First-principles data

| Formula | System | Functional | Remark | Alloy formation energy referenced to the corresponding GeS and GeTe sheets [meV/atom] |
|---|---|---|---|---|
| ordered GeTe₀.₂₅S₀.₇₅ | sheet | SCAN | doubtful: it includes the strain energy of another functional's geometry | 34.13 |